DFT results

tetragonal W2Rh9Zn (P4/mmm), Co on the Rh site (site 4 of 4), x_Co = 11.1% by HSE06 → average DOS within approximately ±0.4 eV of the Fermi level 0.479 states/eV per atom
tetragonal YScZnIn (P4_2/mmc) by LDA → average DOS within approximately ±0.4 eV of the Fermi level 0.718 states/eV per atom
triclinic W2Mo8AlNi (P-1) by TM → average DOS within approximately ±0.4 eV of the Fermi level 0.836 states/eV per atom
rhombohedral Zr4TiC5 (R-3m) by r2SCAN → average DOS within approximately ±0.4 eV of the Fermi level 0.143 states/eV per atom
1T-NbSe2, Ni on the Nb site, x_Ni = 25% by rev-vdW-DF2 → average DOS within approximately ±0.4 eV of the Fermi level 0.581 states/eV per atom
rhombohedral Zr3Ir4 (R-3) by r2SCAN → average DOS within approximately ±0.4 eV of the Fermi level 0.566 states/eV per atom
Hf2TaSSe5, neutral vacancy on the Se sublattice (site 1 of 5) in a sheet, 27-site supercell by r2SCAN+D3(BJ)+SOC (remark: doubtful) → average DOS within approximately ±0.4 eV of the Fermi level 0.337 states/eV per atom
tetragonal Ba2Hg (I4/mmm), Ga on the Hg site, substituted fraction x = 1/9 by rev-vdW-DF2 → average DOS within approximately ±0.4 eV of the Fermi level 0.916 states/eV per atom
orthorhombic Zr3SiO (Cmcm), Pb on the Zr site (site 2 of 2), x_Pb = 5.56% by HISS → average DOS within approximately ±0.4 eV of the Fermi level 0.314 states/eV per atom
EuIr2 (Fd-3m) by PBEsol → average DOS within approximately ±0.4 eV of the Fermi level 2.459 states/eV per atom, near-EF spin polarization 73.98 %, max. atomic spin moment ms 6.388 Bohr magnetons
hexagonal Ti5Ge3 (P6_3/mcm), W on the Ti site (8-fold site), substituted fraction x = 1/20 by OFR2 → average DOS within approximately ±0.4 eV of the Fermi level 0.727 states/eV per atom
hexagonal Sc3SnN2 (P6_3/mmc), neutral antisite Sc on the Sn sublattice, 36-site supercell by r2SCAN+SOC → average DOS within approximately ±0.4 eV of the Fermi level 0.380 states/eV per atom